Computed values

## Hf5C4N in I4/m, (001) surface, 9.2 Å film
GGA-PBEsol results
computed band-gap energy: 0.00 eV

## tetragonal Cs2PdH4 in P42/mnm
rSCAN results
computed band-gap energy: 3.14 eV

## (100)-oriented tetragonal ordered Hf0.5Ti0.5TaGe surface in I4mm, 3.8 Å slab
HSE06 results
computed band-gap energy: 0.00 eV

## (110)-oriented tetragonal HfTi2V2N5 surface in I4/mmm, 4.2 Å slab
HSE06 results
computed band-gap energy: 0.00 eV

## (100)-oriented orthorhombic BaSrSi surface in Pnma, 8.4 Å slab
HSE06 results
computed band-gap energy: 0.40 eV

## BaPdTe, thin film exposing the (110) face, ≈11-Å-thick layer, indices in the ordered crystal's lattice basis
HISS results
computed band-gap energy: 1.28 eV

## (100)-oriented tetragonal ScZrSi surface in P4/nmm, 16.0 Å slab
r2SCAN+rVV10 results
computed band-gap energy: 0.00 eV

## CrCo4 in I4/m, (110) surface, 3.9 Å film
HSE06 results
computed band-gap energy: 0.00 eV